Calculations on a F(N)-Mn(Ga) pair in alpha-GaN (charge +1, spin 5/2, about Cs symmetry, nucleus: Ga with 4 N at 1.91 to 1.97 Å, 3.2 Å from the atom with the most spin, mean of 2 alike) with HSE06 yield a quadrupole coupling eQVzz/h of ⁶⁹Ga of 9.25 MHz, a field-gradient asymmetry η of 0.77, a net spin on the atom (in its Voronoi cell) of 0.008 electrons, a net s spin on the atom (in its PAW sphere) of 0.003 electrons, a net p spin on the atom (in its PAW sphere) of 0.003 electrons and a net d spin on the atom (in its PAW sphere) of 0.002 electrons.